Calculations on a neutral W-site vacancy (next to 6 Ge and 4 Si) in ordered WGe₀.₇₅Si₁.₂₅ (Amm2) (24-atom supercell, referenced to the pure elements) with rev-vdW-DF2 yield an energy of formation of 2.19 eV.

With PBE, we obtain for a Sn substitutional on In (next to 4 Au, 2 Hf, 4 In and 2 Zr) in ordered Hf₀.₅Zr₁.₅Au₃In₃ (I4̄2m) (8.33% Sn-doped) a near-Fermi-level density of states (DOS, window half-width ≈ 0.4 eV) of 0.605 states/eV per atom.

With PBE, we obtain for a neutral interstitial O atom in L10 PdPt (P4/mmm) (32-atom supercell, Pt-rich conditions) (remark: doubtful: it includes the strain energy of another functional's geometry) an energy of formation of 1.64 eV.

Calculations on the (110) surface plane of anatase-type ZrO₂ (t_film = 4.3 Å) with PW91 yield a computed energy band gap of 2.72 eV. Experiment gives bulk ZrO2 (phase not stated) a band gap of 5.8 eV.